Hf2Au8Zn (space group Immm) was studied in DFT (r2SCAN), where its a-axis length equals 4.721 Å, its b-axis lattice constant equals 6.596 Å, its lattice parameter c equals 12.73 Å, its volumetric mass density equals 16.73 g/cm³, its nearest-neighbor distance averaged over all atoms equals 2.702 Å and its shortest interatomic distance equals 2.538 Å.
Within hybrid DFT (HSE06), Al5P2AsSb2 (space group Imm2) is found to have an a-axis length of 4.091 Å, a b-axis lattice constant of 20.48 Å, a lattice parameter c of 5.780 Å, a volumetric mass density of 3.535 g/cm³, a nearest-neighbor distance averaged over all atoms of 2.450 Å and a shortest interatomic distance of 2.389 Å.
BaYIn2 (space group P4/mmm) was studied in DFT (r2SCAN), where its a-axis length equals 3.982 Å, its lattice parameter c equals 8.071 Å, its volumetric mass density equals 5.915 g/cm³, its nearest-neighbor distance averaged over all atoms equals 3.368 Å and its shortest interatomic distance equals 3.258 Å.
Within DFT (r2SCAN), W2Co3Ni3 (space group R32) is found to have an a-axis length of 6.698 Å, a lattice parameter c of 7.181 Å, a volumetric mass density of 12.87 g/cm³, a nearest-neighbor distance averaged over all atoms of 2.345 Å and a shortest interatomic distance of 2.294 Å.
Within DFT (r2SCAN), the point defect Cu_Ti in Ti2Ag (space group I4/mmm) (substitution level 1/18) is found to have an a-axis length of 2.893 Å, a lattice parameter c of 12.10 Å, a doped-site bond distance d_avg, averaged over the 12 nearest neighbours of 2.840 Å and a change in cell volume per atom of -1.192 %.
La5In3 (space group C2/c) was studied in DFT (r2SCAN), where its a-axis length equals 14.41 Å, its b-axis lattice constant equals 12.95 Å and its lattice parameter c equals 6.322 Å.
The point defect Pb_Nb in fergusonite yttrium niobate (substitution level 1/4) was studied in DFT (r2SCAN), where its a-axis length equals 7.272 Å, its b-axis lattice constant equals 11.02 Å, its lattice parameter c equals 5.202 Å, its doped-site bond distance d_avg, averaged over the 4 nearest neighbours equals 2.078 Å and its change in cell volume per atom equals 2.537 %.
The point defect Fe_Ti (12-fold site) in Ti3B4 (space group Immm) (16.7% Fe-doped) was studied in DFT (r2SCAN), where its a-axis length equals 3.023 Å, its b-axis lattice constant equals 3.256 Å, its lattice parameter c equals 13.57 Å, its doped-site bond distance d_avg, averaged over the 12 nearest neighbours equals 2.404 Å and its change in cell volume per atom equals -1.440 %.
Cd6SSe4Te (space group C2) was studied in hybrid DFT (HSE06), where its a-axis length equals 13.78 Å, its b-axis lattice constant equals 6.169 Å, its lattice parameter c equals 8.730 Å, its volumetric mass density equals 5.424 g/cm³, its nearest-neighbor distance averaged over all atoms equals 2.634 Å and its β (conventional cell) equals 108.4 deg.
Within DFT (r2SCAN), the point defect Al_Fe in iron(III) oxide (Fe2O3) (space group R-3c) (substitution level 1/16) is found to have an a-axis length of 4.912 Å, a lattice parameter c of 13.41 Å, a doped-site bond distance d_avg, averaged over the 6 nearest neighbours of 1.922 Å and a change in cell volume per atom of 8.069 %.
CrMn2Ni (space group P4/mmm) was studied in DFT (PBEsol) (remark: doubtful), where its a-axis length equals 2.890 Å and its lattice parameter c equals 5.432 Å.
Within hybrid DFT (HSE06), cesium hexafluoroaurate (CsAuF6) (space group R-3m) is found to have an a-axis length of 8.180 Å, a lattice parameter c of 8.182 Å, a volumetric mass density of 4.663 g/cm³, a nearest-neighbor distance averaged over all atoms of 2.059 Å and a shortest interatomic distance of 1.895 Å.